Computed values

SiOCH, modeled as methylated amorphous SiO2 with 2.8 Si-CH3 and 1.4 OH per nm², H2 adsorbed on a full inhibitor layer of pivalic acid (bound by tBuCOOH + OH* → C5H9O2* + H2O; 0.7 per nm²), supercell area 1.45 nm², p_gas = 10 Pa / transition-state theory on ωB97M-V//r2SCAN+rVV10 (remark: r2SCAN+rVV10 missed its lab check on layers' densities and losses; one patch of a glass that a learned potential made; the slab may have a lower form) / log10 of the equilibrium fractional coverage by the intact molecule, ignoring reactions (250 °C) -6.6